compound & space group & theory & result \\
\hline
Cs2TeBr2F4 & I4/mmm & r²SCAN+rVV10 & m* of holes parallel to the (001) plane 12 m₀; m_h* (∥ c) 0.41 m₀ \\
KCaFeBr5 & C2/c & r²SCAN+U+rVV10 & m*_h (∥ [10−1]) 21 m₀; m_h* along b 27 m₀; hole eff. mass (7° from [101]) 41 m₀ \\
CaTiVO5 & C2/c & r²SCAN+U & m_h* along b 1.9 m₀; hole effective mass at 14° from the normal to the bc plane 2.1 m₀; hole effective mass at 14° from the c axis 5.9 m₀ \\
Rb3LiCe2O6 & C2/m & r²SCAN & hole effective mass at 8° from the normal to the bc plane 3.2 m₀; m_h* along b 4.2 m₀; hole effective mass at 8° from the c axis 7.0 m₀ \\
Ag2SiSe3 & P21/c & r²SCAN & hole eff. mass (19° from [101]) 0.93 m₀; m_h* (21° from a) 1.3 m₀; m_h* along b 2.0 m₀ \\
CsCaMnCl5 & C2/c & r²SCAN+U+rVV10 & hole effective mass at 8° from the normal to the bc plane 1.4 m₀; m_h* along b 4.0 m₀; hole effective mass at 8° from the c axis 4.2 m₀ \\
MgAlCrS4 & Imma & r²SCAN & m_h* along b 2.0 m₀; m_h* (∥ c) 3.0 m₀; hole effective mass along the a axis 4.7 m₀ \\
Tb2SiO4Se & Pbcm & r²SCAN & m_h* along b 0.33 m₀; hole effective mass along the a axis 21 m₀; m_h* (∥ c) 35 m₀ \\